## TlBaF5 (P212121)
G0W0@r2SCAN results
computed minimum direct gap minus fundamental gap from G0W0, excluding exciton binding: 0.00 eV

## γ-trilithium phosphate
G0W0@r2SCAN results
computed minimum direct gap minus fundamental gap from G0W0, excluding exciton binding: 0.00 eV

## magnesium tetraborate (Iba2)
G0W0@r2SCAN results
computed minimum direct gap minus fundamental gap from G0W0, excluding exciton binding: 0.00 eV

## rubidium niobate (P4mm)
G0W0@r2SCAN results
computed minimum direct gap minus fundamental gap from G0W0, excluding exciton binding: 1.03 eV

## gamma-GaSe (R3m)
G0W0@r2SCAN results
computed minimum direct gap minus fundamental gap from G0W0, excluding exciton binding: 0.00 eV

## C16H8N4Se (P21)
G0W0@r2SCAN results
computed minimum direct gap minus fundamental gap from G0W0, excluding exciton binding: 0.02 eV

## cesium antimony bromide (P-3m1)
G0W0@r2SCAN results
computed minimum direct gap minus fundamental gap from G0W0, excluding exciton binding: 0.05 eV

## Bi2Ga4O9 (Pbam)
G0W0@r2SCAN results
computed minimum direct gap minus fundamental gap from G0W0, excluding exciton binding: 0.02 eV

## ordered Ga0.5Al0.5I2 (P21/c)
G0W0@r2SCAN results
computed minimum direct gap minus fundamental gap from G0W0, excluding exciton binding: 0.06 eV

## BeB2O4 (Pc)
G0W0@r2SCAN results
computed minimum direct gap minus fundamental gap from G0W0, excluding exciton binding: 0.12 eV

## C20H18O2N4 (P-1)
G0W0@r2SCAN results
computed minimum direct gap minus fundamental gap from G0W0, excluding exciton binding: 0.00 eV